Calculated properties

| Formula | Symmetry | System | Functional | Remark | Density of states within about 0.2 eV of the Fermi level [states/eV per atom] |
|---|---|---|---|---|---|
| In8GaSn6(10-11) slab | R-3 | slab thickness = 13.6 Å | LDA | - | 0.440 |
| W8Cr(1 0 0) slab | I4/mmm | slab thickness = 9.4 Å | PBEsol | - | 0.791 |
| NbMo3S4Se4 | Cm | nanosheet, 1-layer-thick film | rVV10 | - | 0.364 |
| Mg4GaSn5(1 0 1) slab | P4/mmm | slab thickness = 9.9 Å | r2SCAN | doubtful | 0.422 |